Ni₆Pd₂N (#225) by r²SCAN+SOC → total spin magnetisation (μ₀M_spin) 0.49 T
LiBi2IrO6 (P21/c) by r²SCAN → convex hull distance ΔE_hull 7 meV/atom, crystal binding energy relative to isolated atoms 4.33 eV atom⁻¹, theoretical density 9.36 g/cm^3, SOC-corrected formation energy -1.214 eV atom⁻¹
Zr₂MnIr₃Si₄ (#115) by r²SCAN → ωp 3.05 eV, root-mean-square Fermi velocity 3.94 ×10⁵ m/s, ρ0λ product 22.2 ×10⁻¹⁶ Ω m², minimum plasma frequency 2.31 eV, ωp,max 3.36 eV, ρλ product along the best axis 18.9 ×10⁻¹⁶ Ω m²
NaPbAlF₆ (#163) by r²SCAN shifted to the HSE06 gap+SOC → long-wavelength refractive index 1.53, electronic contribution to the dielectric constant 2.34, RI at 589 nm 1.55, long-wavelength birefringence 0.000, optical anisotropy Δn (589 nm) 0.000, Abbe number 45